First-principles data

With optB88-vdW//rev-vdW-DF2, we obtain for Ru(CH3C(CH)CHC(CH2)CH3) adsorbed on Ru(10-15) precovered with 13.3 O per nm² (surface cell area 1.35 nm²) (remark: the same calculation in rev-vdW-DF2 missed its lab check on clean surfaces; the layer rearranges into a higher form than its reference, and a lower one may exist; the search may have missed a lower arrangement of the layer) a formation energy (against Ru(s), CH4(g) and H2(g)) of 6.72 eV. Calculations on an O vacancy near the interface of HfO2/SiO2 on Si(001) (model 2) (1.6 Å into the amorphous SiO2 from interface 3, the second interface of SiO2 with HfO2, at a site bonded to 1 Hf + 2 Si, Fermi level at the VBM of Si, against O2 molecules) with r2SCAN (remark: one site in one model; not checked against measurements) yield a formation energy (charge +1) of 7.90 eV and a formation energy (charge 0) of 5.94 eV. With HISS, we obtain for Ga_Al near the interface of Al2O3-capped, cation-terminated In0.5Ga0.5As(001) (1.6 Å into the amorphous Al2O3 from interface 2, the lower cation-terminated (001) face of In0.5Ga0.5As against Al2O3, at a site bonded to 4 O, Fermi level at the VBM of In0.5Ga0.5As, against α-Ga and fcc Al) (remark: one site in one model; includes a wider rearrangement of the stack; a hybrid's energy for a metal is a doubtful reference; not checked against measurements) a formation energy (charge 0) of 2.45 eV. Calculations on CH2N(CH)CH2CH2N adsorbed on the Co/Si-terminated CoSi2(110) surface with optB88-vdW//rev-vdW-DF2 (remark: the same calculation in rev-vdW-DF2 missed its lab check) yield a formation energy (against CH4(g), NH3(g) and H2(g)) of 3.55 eV. Calculations on CHOH adsorbed on Rh(111) precovered with 2.5 Me-amd per nm² (1.57 nm² cell, Me-amd: N,N'-dimethylacetamidinate) with r²SCAN+rVV10//rev-vdW-DF2 (remark: the same calculation in rev-vdW-DF2 missed its lab check on clean surfaces; the slab's lower magnetic state isn't used) yield a formation energy (against CH4(g), H2O(g) and H2(g)) of 1.20 eV. Calculations on cyclo[C(CH2CH3)(SiCl2)CHCHCHCH] ring on Ni/Si-terminated NiSi(010) with lattice constants b < a < c with r²SCAN+rVV10//rev-vdW-DF2 (remark: the same calculation in rev-vdW-DF2 missed its lab check) yield a formation energy (against CH4(g), SiH4(g), HCl(g) and H2(g)) of 3.17 eV. With r²SCAN+rVV10//rev-vdW-DF2, we obtain for the CH2CH2CH2CH2CH2CH ring adsorbed on Si/Ti-terminated Ti5Si3(0001) (remark: the same calculation in rev-vdW-DF2 missed its lab check; run without spin, with rev-vdW-DF2's change with spin added; the program warned about an electronic state) a formation energy (against CH4(g) and H2(g)) of 3.17 eV. Calculations on CHCHCO* on Ir(100) with RPBE//rev-vdW-DF2 (remark: the same calculation in rev-vdW-DF2 missed its lab check) yield a formation energy (against CH4(g), H2O(g) and H2(g)) of 4.05 eV. Calculations on AlH2 on η2-CuAl(001), Al/Cu termination, axes chosen so that b < c < a with r²SCAN+rVV10//rev-vdW-DF2 (remark: the same calculation in rev-vdW-DF2 missed its lab check) yield a formation energy (against Al(s) and H2(g)) of -0.52 eV. Calculations on CH3CH2CH2CH2/TiSi(210) (Si termination, lattice parameters b < c < a) with RPBE//rev-vdW-DF2 (remark: the same calculation in rev-vdW-DF2 missed its lab check) yield a formation energy (against CH4(g) and H2(g)) of 3.44 eV. Calculations on C adatom on Mo(110) precovered with 6.2 Br atoms per nm² (surface cell area 1.12 nm²) with RPBE//rev-vdW-DF2 (remark: the same calculation in rev-vdW-DF2 missed its lab check on clean surfaces) yield a formation energy (against CH4(g) and H2(g)) of 1.41 eV and a change in adsorption energy from the clean surface (positive if weaker) of 0.13 eV. With optB88-vdW//rev-vdW-DF2, we obtain for Al(CH3CH(CH2)CH3)3Cl adsorbed on Al/Cu-terminated θ-CuAl2(101) (remark: the same calculation in rev-vdW-DF2 missed its lab check) a formation energy (against Al(s), CH4(g), HCl(g) and H2(g)) of 4.81 eV.